At the GGA-PBEsol level, Sn$_2$CaSrO$_6$ (P4/mmm) shows a mean electron effective mass of 0.19 m_e. At the GGA-PBE level, TiPbO$_3$ (Amm2) (constrained to the PbZrO$_3$ lattice) shows a mean electron effective mass of 1.43 m_e. According to r²SCAN+rVV10, orthorhombic AlBi₂FeO₆ (Pmm2, orthorhombic) (+2% biaxial (001) strain at constant perpendicular cell length) (remark: not the ground state; doubtful) has a mean electron effective mass of 3.07 m_e. According to DFT-LDA, ordered Ba$_{0.5}$Sr$_{0.5}$H$_2$ (P4/mmm) (remark: doubtful: the gap is so narrow that the bands may be inverted) has a mean electron effective mass of 0.39 m_e. According to SCAN, AlY$_2$InN$_4$ (P$\bar{4}$m2) has a mean electron effective mass of 0.20 m_e. As measured, unstrained TiO2 (anatase, I41/amd) has an electron mass of 1 m_e (approximate). At the r²SCAN level, TiO$_2$ (P3$_2$21) (+2.4% equibiaxial strain in (0001), other strain components zero) (remark: doubtful) shows a mean electron effective mass of 1.19 m_e. According to revPBE+D3(BJ), Zn$_2$CdS$_3$ (P3m1) (uniaxial strain ε = -1.2% along [1$\bar{1}$00]) has a mean electron effective mass of 0.17 m_e. According to r²SCAN, ZnMgSi$_2$O$_6$ (R3) has a mean electron effective mass of 0.40 m_e. According to GGA-PBE, Zr3HfO8 (I-42m) (on the lattice of Zr3GeO8) has a mean electron effective mass of 0.87 m_e. At the PBE+D3(BJ)+SOC level, a 2D form of InSe (in-plane ε$_{xx}$ = ε$_{yy}$ = +0.75%) shows a mean electron effective mass of 0.18 m_e. At the GGA-PBEsol level, TiHfSrBaO$_6$ (Pmm2) shows a mean electron effective mass of 0.63 m_e. According to optB88-vdW, NbTaO$_5$ (P2/m) (ε$_{biax}$ = -1.2% in the (001) plane) (remark: doubtful) has a mean electron effective mass of 0.75 m_e. According to DFT-LDA, TiZrBa$_2$O$_6$ (Amm2) (uniaxial strain ε = -0.5% along [100]) has a mean electron effective mass of 0.71 m_e. According to rev-vdW-DF2, Ge2SbSe2I3 (Cmcm) has a mean electron effective mass of 0.29 m_e. According to MS2, a 2D form of PbCdO$_2$ (in-plane ε$_{xx}$ = ε$_{yy}$ = -1%) has a mean electron effective mass of 0.73 m_e. According to GGA-PBEsol, natisite-type TiLi$_2$SiO$_5$ (ε$_{biax}$ = +0.75% in the (001) plane) has a mean electron effective mass of 2.04 m_e. At the GGA-PBE level, Li3VO4 (Pmn21) (at 3 GPa) (remark: doubtful) shows a mean electron effective mass of 8.66 m_e. At the DFT-LDA level, defect chalcopyrite Ga$_2$HgSe$_4$ (I$\bar{4}$) shows a mean electron effective mass of 0.09 m_e. According to GGA-PBE, SnGe$_2$Si$_3$N$_8$ (Pm) (ε$_{biax}$ = +1.2% in the (001) plane) has a mean electron effective mass of 0.37 m_e. At the GGA-PBEsol level, ZrHfCa$_2$O$_6$ (P4/mmm) shows a mean electron effective mass of 0.50 m_e. According to GGA-PBEsol, ordered Na$_{0.6}$Li$_{0.4}$F (R$\bar{3}$m) (uniaxial strain ε = +1.5% along [0001]) has a mean electron effective mass of 0.67 m_e. At the GGA-PBEsol level, M'-type TaYO$_4$ (uniaxial strain ε = +2% along [010]) (remark: doubtful: the k-points may have missed a band edge, or a crossing of bands) shows a mean electron effective mass of 1.87 m_e. According to SCAN, InAl3O6 (R3) has a mean electron effective mass of 0.39 m_e. According to r²SCAN, ZrSiO$_4$ (Cmmm) has a mean electron effective mass of 0.62 m_e.